DFT results

compound, system, method, remark, result
β-Ga2O3, "point defect Cl_O, charge +1, at a 3-fold site of O, Cs symmetry, atom: the defect's Cl, with 3 Ga and 2 O as neighbours", HSE06 at r2SCAN's lattice, -, "ωE (stiffest axis, all other atoms clamped) 340 1/cm"
4H-SiC, "point defect Pd_Si, 4H polytype, charge 0, spin 1, on the hexagonal site of Si, about Cs symmetry, nucleus: C with 3 Si at 1.84 to 1.85 Å and 1 Pd at 2.10 Å, 2.1 Å from the atom with the most spin", HSE, the ground state is unsure, ¹³C Fermi contact term a 30.1 MHz; anisotropic ¹³C HFC A_aniso (A∥ = A_iso + 2A_aniso) 14.2 MHz; spin density integrated over the atom's Voronoi cell 0.327 electrons; atomic s spin population ρs (PAW sphere) 0.014 electrons; p contribution to the site's PAW-sphere spin magnetisation 0.166 electrons